Computed values

[DFT-LDA] (110) tetragonal VWGeSi₃ surface [P4mm], 6.8 Å slab: N(E) within ~0.2 eV of E_F = 0.867 states/eV per atom
[DFT-LDA] tetragonal Fe₂PdNi [I4/mmm]: N(E) within ~0.2 eV of E_F = 0.666 states/eV per atom, Fermi-surface average of v_F = 4.155 10⁵ m/s, spin polarisation near the Fermi level = -40.28 %, largest local spin magnetic moment μ_spin = 2.646 μB
[r²SCAN] orthorhombic BaHg₂ [Imma]: N(E) within ~0.4 eV of E_F = 0.707 states/eV per atom
[r²SCAN] CaYAgAl [F-43m], (110) surface, 5.1 Å film: N(E) within ~0.2 eV of E_F = 0.828 states/eV per atom
[HSE] (112̄0) trigonal LiLuSTe surface [P3m1], 10.2 Å slab: average nearest-neighbor distance = 2.530 Å, film thickness (nucleus to nucleus) = 8.885 Å, closest atom–atom distance = 2.330 Å
[vdW-DF3-opt1] (101) tetragonal BaLa₂O₂ surface [I4/mmm], 12.2 Å slab: workfunction = 2.5 eV
[r²SCAN] Zr3Co2Cu3 [P-62m], (10-10) surface, 5.7 Å film: N(E) within ~0.2 eV of E_F = 0.827 states/eV per atom
[optPBE-vdW] orthorhombic Ag₂H₂F₅ [Immm]: N(E) within ~0.2 eV of E_F = 0.555 states/eV per atom
[rev-vdW-DF2] monoclinic Sr₃Au₂Sn₂ [C2/m], neutral antisite gold on the tin sublattice, calculated in a cell of 28 atoms: N(E) within ~0.4 eV of E_F = 0.513 states/eV per atom
[GGA-PBEsol] rhombohedral YGa₃ [R3̄m]: E_f = -0.6 eV/atom
[GGA-PBEsol] monoclinic Ir₃Zn₇ [C2/m]: incompressibility = 179 GPa
[GGA-PBEsol] LiAlTe2 [I-42d]: conduction-band effective mass = 0.38 m0
[HSE] (001) tetragonal Ti₂Au surface [I4/mmm], 16.7 Å slab: workfunction = 4.2 eV
[r²SCAN] triclinic Zn₂Lu₂AlGaSe₂Te₆ [P1]: conduction-band effective mass = 0.40 m0
[r²SCAN] (112̄0) rhombohedral MgHg₂Zn₂Te₅ surface [R3m], 8.9 Å slab: ionisation energy = 5.5 eV
[DFT-LDA] (100) tetragonal PuRu₂Si₂ surface [I4/mmm], 6.1 Å slab: N(E) within ~0.2 eV of E_F = 2.429 states/eV per atom, spin polarisation near the Fermi level = 77.39 %
[r²SCAN] (110) orthorhombic BaSrAl₂ surface [Cmcm], 8.8 Å slab: E_surf = 0.7 J m⁻²
[GGA-PBEsol] monoclinic Co₃Si₃Ge [Cm]: E_f = -0.4 eV/atom
[r²SCAN] (112̄0) rhombohedral CdSn₂As₂ surface [R3̄m], 8.1 Å slab: E_surf = 0.5 J m⁻²
[DFT-LDA] (010) orthorhombic Hg₃STe₂ surface [Cmc2₁], 7.7 Å slab: ionisation energy = 5.3 eV
[r2SCAN+rVV10] orthorhombic Al₈P₇As [Amm2], substitutional gallium impurity at the aluminum site (site 6 of 6), 1-in-16 replacement: energy of substitution = 0.5 eV
[PET-OMAD-S (machine-learned potential)] CaLa2BSn [C2/m]: mean atomic volume = 28 A^3/atom
[GGA-PBEsol] Fe₃PtNi₂, (110)-cut slab, ~7 Å thick, indexed on the ordered crystal's axes: magnetic moment per atom = 1.7 μB/atom
[GGA-PBEsol] monoclinic CsAuTeSe₂ [C2/c]: hole conductivity effective mass (directional harmonic mean) = 0.419 m0, shear modulus (VRH average) = 8.09 GPa, E_Hill = 21.01 GPa, Poisson's ratio ν_H in the Hill approximation = 0.299, longitudinal sound velocity v_l (polycrystalline) = 2.095 km s⁻¹